## InGaAlAsSb2 [P1]
TASK results
median ħω of optical transitions: 4.320 eV